Computed values

r²SCAN+rVV10 run on clean GaN(000-1)-2×2 with Ga adatoms, neutral S atom on N's site, 1.05 nm² cell (remark: this method missed its lab check; the polar slab has an unscreened field; the reference has a trapped carrier, so it depends on that one's depth) finished: surface segregation energy from the fifth atomic layer to an adatom-bearing site (negative if favourable) = -1.64 eV, segregation energy to a threefold site of the outermost atomic layer from the fifth (negative values favor segregation) = -1.61 eV, ΔE_seg from the 5th to the 3rd atomic layer (negative favours segregation) = -1.03 eV